DFT results

| compound | symmetry | case | theory | density of states within about 0.2 eV of the Fermi level [states/eV per atom] |
|---|---|---|---|---|
| PdSe | R3m | (11-20) surface, 5.3 Å film | rMS-RPBEl | 0.564 |
| ScZr₈ | - | thin film exposing the (001) face, ~9 Å thick, outermost Sc replaced by Hf | optPBE-vdW | 1.997 |